Calculated properties

Q: What does rVV10 give for a 2D slab of BrCr₂ITe₂ in Pmm2, orthorhombic (2 layers)?
A: The energy of cleavage is 0.37 J m⁻².